{"formula": "tantalum diffusion along the (11-23)[1-100] symmetric tilt grain boundary in hexagonal close-packed ruthenium", "xc": "RPBE", "remark": "the same calculation in r2SCAN missed its lab check; may depend on the cell's width", "Em^[1-100] (Ta interstitial/interstitialcy) [eV]": 1.49, "Em^[11-2-2] (Ta interstitial/interstitialcy) [eV]": 1.49}